Simulation summary

crystal; case; functional; remark; free energy of the fifth transition state (hydrogen transfer) with respect to the isolated reactants at 25 °C [kJ mol⁻¹]; free energy of intermediate 5 (adduct) at 25 °C with respect to the separated reactants [kJ mol⁻¹]; Gibbs free energy change ΔG from the free reactants to the 6th intermediate (adduct) at 25 °C [kJ mol⁻¹]; Gibbs energy of the seventh transition state relative to the separated reactants (2 Si-O bonds form, Si-Si breaks, O-O breaks and H transfer, 25 °C) [kJ/mol]; relative Gibbs energy of the post-reaction complex (25 °C, separated reactants as zero) [kJ mol⁻¹]
oxidation of the Si-Si bond of cluster-model silicon, SiF3-SiF3, by H2O2 in water; 3 further explicit waters, etchant at 1 mol/L, multistep oxidation; ωB97M-V/C-PCM//B3LYP-D4; this method missed its lab check; 24.4; 13.3; 4.6; 19.4; -594.8